First-principles data

Crystal, Space group, System, Theory, Remark, Result
Ga2AsSb, R3m, -, SevenNet-l3i5 (machine-learned potential), -, formation energy -0.2 eV/atom
orthorhombic TaAu intermetallic, Cmme, -, OFR2, -, formation energy -0.1 eV/atom
C4H6Se4, P21/c, -, HSE06+D3(BJ), doubtful: the cell's symmetry or starting geometry may have kept it from a lower structure, formation energy 0.2 eV/atom
rhombohedral Ni1 O6 Sb2 Sr1, R3, -, r²SCAN, -, net magnetic moment 0.2 μB/atom
trigonal lead manganese fluoride PbMn2F6, P-31m, -, HSE, -, lattice constant a 5.612 Å; lattice constant c 5.202 Å; density 5.044 g/cm³; mean distance to the nearest neighbour 2.168 Å
Sr2NiO2Cl2, I4/mmm, spins ferromagnetic, DFT-LDA, -, net magnetic moment 0.1 μB/atom
monoclinic Ba2 Cu2 Se1 Te2, C2/m, -, HSE, -, density 5.236 g/cm³; mean distance to the nearest neighbour 2.701 Å; lattice constant a 14.72 Å; lattice constant b 4.589 Å; lattice constant c 7.076 Å; β of the conventional cell 102.4 °
tetragonal Nb4ZrFe5 intermetallic, P4/mmm, at 6 GPa, optB88-vdW, -, density of states within about 0.2 eV of the Fermi level 0.906 states/eV per atom; spin polarisation near the Fermi level 63.38 %; largest spin moment on one atom 1.149 μB